Calculated properties

We ran r2SCAN meta-GGA on AlPO4 (Ima2) and found that its Bader partial charge averaged over Al sites is 2.61 e, its Bader partial charge averaged over P sites is 3.95 e and its Bader partial charge averaged over O sites is -1.64 e. We ran r2SCAN meta-GGA on CaPd4CuGa2 (R-3m) and found that its Bader partial charge averaged over Ca sites is 1.40 e, its Bader partial charge averaged over Pd sites is -0.64 e, its Bader partial charge averaged over Cu sites is 0.24 e and its Bader partial charge averaged over Ga sites is 0.45 e. When V2CrRu (P4/mmm) is calculated with r2SCAN meta-GGA, the Bader partial charge averaged over V sites is 0.79 e, the Bader partial charge averaged over Cr sites is -0.33 e and the Bader partial charge averaged over Ru sites is -1.24 e. When SrMgTiPt2 (I-4m2) is calculated with r2SCAN meta-GGA, the Bader partial charge averaged over Sr sites is 1.39 e, the Bader partial charge averaged over Mg sites is 1.54 e, the Bader partial charge averaged over Ti sites is 1.34 e and the Bader partial charge averaged over Pt sites is -2.13 e. When Zr2CuAs (P21/m) is calculated with r2SCAN meta-GGA, the Bader partial charge averaged over Zr sites is 1.41 e, the Bader partial charge averaged over Cu sites is -1.24 e and the Bader partial charge averaged over As sites is -1.58 e. We ran r2SCAN meta-GGA on TlPdGaF6 (P312) and found that its Bader partial charge averaged over Tl sites is 0.94 e, its Bader partial charge averaged over Pd sites is 1.31 e, its Bader partial charge averaged over Ga sites is 2.18 e and its Bader partial charge averaged over F sites is -0.74 e. When Cs2CuH3 (P63/mmc) is calculated with r²SCAN+rVV10, the Bader partial charge averaged over Cs sites is 0.77 e, the Bader partial charge averaged over Cu sites is 0.12 e and the Bader partial charge averaged over H sites is -0.55 e. When C18H11ClN2S (P-1) is calculated with r²SCAN+rVV10, the Bader partial charge averaged over C sites is 0.10 e, the Bader partial charge averaged over H sites is 0.08 e, the Bader partial charge averaged over N sites is -1.27 e, the Bader partial charge averaged over S sites is 0.15 e and the Bader partial charge averaged over Cl sites is -0.26 e. When CaZn3Ga2 (Immm) is calculated with r2SCAN meta-GGA, the Bader partial charge averaged over Ca sites is 1.34 e, the Bader partial charge averaged over Zn sites is -0.12 e and the Bader partial charge averaged over Ga sites is -0.49 e. We ran r2SCAN meta-GGA on RaCu2O2 (I41/amd) and found that its Bader partial charge averaged over Ra sites is 1.55 e, its Bader partial charge averaged over Cu sites is 0.50 e and its Bader partial charge averaged over O sites is -1.28 e. When Ni7Pd (P-6m2) is calculated with r2SCAN meta-GGA, the Bader partial charge averaged over Ni sites is 0.05 e and the Bader partial charge averaged over Pd sites is -0.38 e. When Ba4Sr3In (P4/mmm) is calculated with r2SCAN meta-GGA, the Bader partial charge averaged over Ba sites is 0.64 e, the Bader partial charge averaged over Sr sites is -0.33 e and the Bader partial charge averaged over In sites is -1.57 e. We ran r2SCAN meta-GGA on Ti2MoRu (P4/mmm) and found that its Bader partial charge averaged over Ti sites is 1.26 e, its Bader partial charge averaged over Mo sites is -1.01 e and its Bader partial charge averaged over Ru sites is -1.51 e. When BaLaAg3 (Cmcm) is calculated with r2SCAN meta-GGA, the Bader partial charge averaged over Ba sites is 1.25 e, the Bader partial charge averaged over La sites is 1.24 e and the Bader partial charge averaged over Ag sites is -0.83 e. When MnNi3Pt12 (P4/mmm) is calculated with r2SCAN meta-GGA, the Bader partial charge averaged over Mn sites is 1.14 e, the Bader partial charge averaged over Ni sites is 0.55 e and the Bader partial charge averaged over Pt sites is -0.23 e. When DyPS4 (I41/acd) is calculated with r2SCAN meta-GGA, the Bader partial charge averaged over Dy sites is 2.01 e, the Bader partial charge averaged over P sites is 1.68 e and the Bader partial charge averaged over S sites is -0.92 e. We ran r2SCAN meta-GGA on NiPdZn2 (P4/mmm) and found that its Bader partial charge averaged over Ni sites is -0.25 e, its Bader partial charge averaged over Pd sites is -0.44 e and its Bader partial charge averaged over Zn sites is 0.35 e. We ran r2SCAN meta-GGA on YAg2Ga (P63/mmc) and found that its Bader partial charge averaged over Y sites is 1.74 e, its Bader partial charge averaged over Ag sites is -0.80 e and its Bader partial charge averaged over Ga sites is -0.14 e. We ran r2SCAN meta-GGA on CdZnO2 (Cmc21) and found that its Bader partial charge averaged over Cd sites is 1.22 e, its Bader partial charge averaged over Zn sites is 1.27 e and its Bader partial charge averaged over O sites is -1.24 e. We ran r2SCAN meta-GGA on YCo2Ga5 (Immm) and found that its Bader partial charge averaged over Y sites is 1.72 e, its Bader partial charge averaged over Co sites is -0.73 e and its Bader partial charge averaged over Ga sites is -0.05 e. We ran r2SCAN meta-GGA on NiRh5Se8 (F-43m) and found that its Bader partial charge averaged over Ni sites is 0.37 e, its Bader partial charge averaged over Rh sites is 0.28 e and its Bader partial charge averaged over Se sites is -0.22 e. When Na3DyY2S6 (C2/m) is calculated with r2SCAN meta-GGA, the Bader partial charge averaged over Na sites is 0.87 e, the Bader partial charge averaged over Dy sites is 1.96 e, the Bader partial charge averaged over Y sites is 2.03 e and the Bader partial charge averaged over S sites is -1.44 e. When YGa2 (P6/mmm) is calculated with r2SCAN meta-GGA, the Bader partial charge averaged over Y sites is 1.65 e and the Bader partial charge averaged over Ga sites is -0.82 e. When SrBi3 (Immm) is calculated with r²SCAN+rVV10, the Bader partial charge averaged over Sr sites is 1.35 e and the Bader partial charge averaged over Bi sites is -0.45 e. We ran r²SCAN+rVV10 on C16H13N3O4 (P-1) and found that its Bader partial charge averaged over C sites is 0.25 e, its Bader partial charge averaged over H sites is 0.13 e, its Bader partial charge averaged over O sites is -0.85 e and its Bader partial charge averaged over N sites is -0.77 e. We ran r2SCAN meta-GGA on BaIr2P2 (P3221) and found that its Bader partial charge averaged over Ba sites is 1.31 e, its Bader partial charge averaged over Ir sites is -0.43 e and its Bader partial charge averaged over P sites is -0.22 e. When Ti2CO (I41/amd) is calculated with r2SCAN meta-GGA, the Bader partial charge averaged over Ti sites is 1.74 e, the Bader partial charge averaged over C sites is -2.03 e and the Bader partial charge averaged over O sites is -1.45 e. When Sc3CuIn2 (P4/mmm) is calculated with r2SCAN meta-GGA, the Bader partial charge averaged over Sc sites is 1.38 e, the Bader partial charge averaged over Cu sites is -1.58 e and the Bader partial charge averaged over In sites is -1.28 e. When Sc3Rh5 (Cmmm) is calculated with r2SCAN meta-GGA, the Bader partial charge averaged over Sc sites is 1.57 e and the Bader partial charge averaged over Rh sites is -0.94 e. When BiNb6Te8 (P-3) is calculated with r2SCAN meta-GGA, the Bader partial charge averaged over Bi sites is 0.30 e, the Bader partial charge averaged over Nb sites is 0.96 e and the Bader partial charge averaged over Te sites is -0.76 e. We ran r²SCAN+rVV10 on PdGa2I8 (C2/m) and found that its Bader partial charge averaged over Pd sites is 0.19 e, its Bader partial charge averaged over Ga sites is 1.03 e and its Bader partial charge averaged over I sites is -0.28 e. When FrZnH3 (P21/c) is calculated with r2SCAN meta-GGA, the Bader partial charge averaged over Fr sites is 0.83 e, the Bader partial charge averaged over Zn sites is 0.66 e and the Bader partial charge averaged over H sites is -0.50 e.